First-principles data

We ran HSE06 (relaxed in HSE06) on F on O's site in amorphous In-Ga-Zn oxide (In:Ga:Zn = 2:1:2) (at an O site originally bonded to Zn at 1.88 Å, Ga at 2.07 Å, In at 2.16 Å, In at 2.34 Å) (remark: a learned potential made the glass; not checked against measurements; one site in one model) and found that its Fermi level, counted upwards from the conduction band minimum, at which the ion takes two electrons and parts into a neutral O vacancy and a distant ion (charge +1) is 0.84 eV.

We ran HSE06 (relaxed in HSE06) on a single Cl-for-O substitution in an amorphous oxide with cation composition In:Ga:Zn = 5:1:3 (at an O site originally bonded to Zn at 1.99 Å, In at 2.05 Å, In at 2.09 Å) (remark: a learned potential made the glass; not checked against measurements; one site in one model; includes a lasting rearrangement of the glass) and found that its Fermi level, counted upwards from the conduction band minimum, at which the ion takes two electrons and parts into a neutral O vacancy and a distant ion (charge +1) is 0.80 eV.

We ran HSE on one Cl atom replacing one O atom in amorphous In-Zn oxide (In:Zn atomic ratio 2:1) (at an O site originally bonded to In at 2.11 Å, In at 2.14 Å, In at 2.16 Å, Zn at 2.39 Å) (remark: a learned potential made the glass; not checked against measurements; one site in one model) and found that its Fermi level, counted upwards from the conduction band minimum, at which the ion takes two electrons and parts into a neutral O vacancy and a distant ion (charge +1) is 0.96 eV.

When the O-site F dopant in a-Ga2O3 (at an O site originally bonded to Ga at 1.79 Å, Ga at 1.86 Å, Ga at 1.98 Å) is calculated with HISS (remark: a learned potential made the glass; not checked against measurements; one site in one model), the Fermi level, counted upwards from the conduction band minimum, at which the ion takes two electrons and parts into a neutral O vacancy and a distant ion (charge +1) is -0.72 eV.

When one F atom replacing one O atom in amorphous In-Ga oxide (In:Ga atomic ratio 1:5) (at an O site originally bonded to Ga at 1.87 Å, Ga at 1.94 Å, In at 2.16 Å) is calculated with HSE06 (relaxed in HSE06) (remark: a learned potential made the glass; not checked against measurements; one site in one model), the Fermi level, counted upwards from the conduction band minimum, at which the ion takes two electrons and parts into a neutral O vacancy and a distant ion (charge +1) is 0.33 eV.

We ran HSE on fluorine substituting for oxygen in amorphous InGaZnO4 generated with a cooling rate of 270 K/ps (at an O site originally bonded to Ga at 1.82 Å, In at 2.13 Å, In at 2.18 Å) (remark: a learned potential made the glass; not checked against measurements; one site in one model) and found that its Fermi level, counted upwards from the conduction band minimum, at which the ion takes two electrons and parts into a neutral O vacancy and a distant ion (charge +1) is 0.44 eV.

When one F atom replacing one O atom in amorphous In-Ga oxide (In:Ga atomic ratio 3:1) (at an O site originally bonded to Ga at 1.89 Å, Ga at 1.98 Å, In at 2.15 Å, In at 2.45 Å) is calculated with HSE (remark: a learned potential made the glass; not checked against measurements; one site in one model; includes a lasting rearrangement of the glass), the Fermi level, counted upwards from the conduction band minimum, at which the ion takes two electrons and parts into a neutral O vacancy and a distant ion (charge +1) is 1.12 eV.

When F on O's site in amorphous In-Ga-Zn oxide (In:Ga:Zn = 10:1:1) (at an O site originally bonded to In at 2.07 Å, In at 2.10 Å, In at 2.16 Å) is calculated with HSE06 (relaxed in HSE06) (remark: a learned potential made the glass; not checked against measurements; one site in one model), the Fermi level, counted upwards from the conduction band minimum, at which the ion takes two electrons and parts into a neutral O vacancy and a distant ion (charge +1) is 0.95 eV.

We ran HISS on Cl on O's site in amorphous In-Zn oxide (In:Zn = 1:3) (at an O site originally bonded to In at 2.08 Å, In at 2.11 Å, Zn at 2.15 Å, In at 2.35 Å) (remark: a learned potential made the glass; not checked against measurements; one site in one model; includes a lasting rearrangement of the glass) and found that its Fermi level, counted upwards from the conduction band minimum, at which the ion takes two electrons and parts into a neutral O vacancy and a distant ion (charge +1) is 0.04 eV.

We ran HSE on one F atom replacing one O atom in amorphous In-Zn oxide (In:Zn atomic ratio 1:5) (mean over sites) (remark: a learned potential made the glass; not checked against measurements; the sites that gave a value needn't be typical; some of the neutral vacancies are shallow in r2SCAN, and may ionise in a larger cell) and found that its Fermi level, counted upwards from the conduction band minimum, at which the ion takes two electrons and parts into a neutral O vacancy and a distant ion (charge +1) is 0.83 eV.

We ran HSE on one Cl atom replacing one O atom in amorphous Ga-Zn oxide (Ga:Zn atomic ratio 5:1) (at an O site originally bonded to Ga at 1.81 Å, Ga at 1.92 Å, Zn at 2.02 Å) (remark: a learned potential made the glass; not checked against measurements; one site in one model) and found that its Fermi level, counted upwards from the conduction band minimum, at which the ion takes two electrons and parts into a neutral O vacancy and a distant ion (charge +1) is -0.16 eV.

We ran DD-PBE0 on F on O's site in amorphous In-Ga-Zn oxide (In:Ga:Zn = 3:1:2) (at an O site originally bonded to In at 2.03 Å, In at 2.05 Å, In at 2.08 Å) (remark: a learned potential made the glass; not checked against measurements; one site in one model) and found that its Fermi level, counted upwards from the conduction band minimum, at which the ion takes two electrons and parts into a neutral O vacancy and a distant ion (charge +1) is -0.05 eV.